DFT results

Formula & Symmetry & Theory & Remark & Formation energy referenced to the Cm phases of Cd$_{2}$HgSeTe$_{2}$ and Mg$_{2}$HgSeTe$_{2}$ [meV atom⁻¹] \\
\hline
MgCd3Hg2Se2Te4 & P1 & LDA & doubtful: it includes the strain energy of another functional's geometry & -3.062 \\